First-principles data

* AlMgPt₆ (P4/mmm): r²SCAN principal component of the electric field gradient at the magnesium site 0.17 ×10²¹ V/m², electric field gradient asymmetry η at the magnesium nucleus 0.00, absolute value of eQV_zz/h at the magnesium nucleus 0.832 MHz, highest Mg NQR frequency 0.250 MHz, principal component of the electric field gradient at the aluminum site -0.22 ×10²¹ V/m², electric field gradient asymmetry η at the aluminum nucleus 0.00
* AuGa₃Ge₂Mg₃ (P6̄2m): r²SCAN intensity reflection coefficient at 450 nm 66 %, intensity reflection coefficient at 550 nm 60 %, intensity reflection coefficient at 633 nm 64 %, intensity reflection coefficient at 650 nm 64 %
* KLiVCl6 (C2): r²SCAN+U+rVV10 shifted to the HSE06 gap theoretical absorption onset relative to the band gap 0.05 eV, direct absorption edge (α = 10 μm⁻¹) 3.07 eV, absorption coefficient at 589 nm from direct transitions 0.00 per μm, ideal solar cell efficiency η (thickness L = 0.5 μm, direct absorption) 11.3 %
* Co₅PdSc₆ (Cmmm): r²SCAN magnetic polarization J 0.11 T, spin polarization at E_F 34 %